First-principles data

According to DD-r2SCAN, a fluorine atom occupying an oxygen lattice site paired with a carbon atom occupying a silicon lattice site in alpha-quartz SiO₂ (P3₂21) (net spin 0 μB at charge +1 and 1 μB at charge 0, in a metastable form at charge 0) has a charge-state transition level (1+/0) referenced to the VBM of 6.71 eV and a donor ionization energy (1+/0) of 3.87 eV.
According to LAK on r2SCAN geometries, an O atom (bonded to 1 Ga and 2 Zn at 1.83 to 1.94 Å) in amorphous In-Ga-Zn oxide (In:Ga:Zn = 1:1:4) (defect-free, quenched sample 5) (remark: such values missed their lab check; a learned potential made the glass) has a ¹⁷O quadrupolar coupling constant C_Q of 4.84 MHz.
According to DD-PBE0 on HSE06 geometries, Fe on Si's site in 3C-SiC (F-43m) (3C polytype, charge -1, spin 5/2, about Td symmetry) has a N↑ − N↓ summed over all C atoms of 0.89 electrons, a N↑ − N↓ summed over all Fe atoms of 3.81 electrons and a N↑ − N↓ summed over all Si atoms of 0.31 electrons.
At the HSE06-D3(BJ)//r2SCAN+rVV10 level, the etch step *Zr + *OH + HF(g) + NH3(g) → *Zr-F + H2O(g) + NH3(g) (HF turning OH into H2O, with NH3 as the proton's relay) on hydroxylated monoclinic ZrO₂(-111) carrying 2.3 on-top (terminal) OH, 2.3 bridging OH and 2.3 H₂O per square nanometre (1.33 nm² cell) (remark: not checked against measurements; a better way to the gas may need less; a higher saddle may lie on the way; the saddle covers only a later part of the step) shows an overall Ea (max. rise from any state to a later one, incl. desorption) of 1.87 eV.
At the PBEsol on HSE06 geometries level, a magnesium atom occupying a silicon lattice site paired with a hafnium atom occupying a silicon lattice site in beta-Si₃N₄ (charge -1, spin 1/2, about Cs symmetry, nucleus: Hf with 5 N at 1.98 to 2.64 Å, part of the defect, 1.98 Å from the atom with the most spin) shows a spin density integrated over the atom's Voronoi cell of -0.002 electrons.
According to HSE06-D3(BJ)//r2SCAN+rVV10 with a ωB97M-V cluster correction, the etch step (*Si)(*SiH)2SiBr + H2O(g) → (*Si)(*SiH)SiBr(OH) + *SiH2 (H2O breaking the Si-Si chain bond) on Si(110), with one H on each top Si atom (1.25 nm² cell) (remark: not checked against measurements) has an initial-state adsorption energy Ead (negative for binding) of -0.18 eV and a product energy minus the sum of the isolated reactant energies of 0.59 eV.
At the r2SCAN level, a Si dangling bond (backed by two Si and one Ge, a centre of the Pb family) near the interface of SiO2 on Si0.75Ge0.25(001) strained to Si (0.9 Å into the Si0.75Ge0.25 from interface 1, total charge -1, reaction: Si-H → bare Si + H in a nearby bond) (remark: one path at one site in one model; the bonds that change differ from those named; the products have a lower arrangement; the same calculation in HSE06 missed its lab check) shows an Ea,rev of 0.05 eV.
At the r2SCAN+rVV10 level, a 2-atom Nb cluster on hydroxylated α-Al2O3(0001), with 15.3 bridging OH per nm² (remark: this method missed its lab check; reactions weren't searched for, so a lower one may exist) shows an energy of a surface-bond-breaking form relative to the ground-state intact form of -1.69 eV.
According to RPBE on r2SCAN geometries, interstitial cadmium (Cdᵢ) diffusion in TaN (P-62m) (remark: not checked against measurements; may not be converged with the cell's size) has a transition-state solution energy of Cd, highest saddle, vs. elemental bulk Cd of 13.69 eV.
At the r2SCAN on HSE06 geometries level, a vanadium atom occupying a hafnium lattice site in zircon-type HfSiO₄ (charge -2, spin 3/2, about C2v symmetry, nucleus: Si with 4 O at 1.60 to 1.64 Å, 3.49 Å from the atom with the most spin, mean of 2 alike) (remark: the isotropic part lacks core polarization) shows a Fermi-contact hyperfine coupling a for silicon-29 of -1.88 MHz and an axial spin-dipolar term b of the ²⁹Si A-tensor (A∥ = a_iso + 2b) of -0.36 MHz.
According to HSE06, O interstitial near the amorphous ZrO₂/amorphous Al₂O₃ interface (0.2 Å into the amorphous Al2O3 from interface 2, bonded to 1 Al + 1 O + 2 Zr at charge 0, bonded to 2 Al + 1 Zr at charge -2) (remark: one site in one model; the defect moves or rebonds away from this site; not converged with the cell's size; its depth differs with its charge; this method missed its lab check; includes rebonding) has a mass-weighted displacement ΔQ between charge states 0 and -2 of 15.8 amu^½ Å.
At the ωB97M-V/SMD//B3LYP-D4 level, TS1 (AlCl₂(H₂O)-NH₂ + HBr, Al–N cleavage, AlN cluster model, aq.) (3 further explicit waters, etchant at 1 mol/L, its parts already together, a path on which the metal first binds the new group; at this point: Al-Br forms) shows an Al(central)–N(leaving) Wiberg index of 0.39, an IAO-derived charge of the aluminum center of 1.12 e, an IAO atomic charge on the departing N atom of -0.81 e and a Wiberg bond index of the forming Al–Br bond of 0.33.